DFT results

formula & system & method & remark & activation barrier from the adsorbed reactant [eV] \\
\hline
reaction Ru(dmbd)(CO)3* → Ru(CO)3* + dmbd* on Ru(0001) precovered with 0.6 dmbd per nm² & 1.59 nm² cell, dmbd: 2,3-dimethylbutadiene & optB88-vdW//rev-vdW-DF2 & the same calculation in rev-vdW-DF2 missed its lab check on clean surfaces' barriers; a ligand is bound by another atom than usual; DFT didn't follow the whole path & 1.35 \\